{"compound": "Mg4InGaNb2N8", "space_group": "Pm", "method": "DFT (r2SCAN)", "mean distance d_avg of the 4 nearest atoms from the Nb site [Å]": 1.952}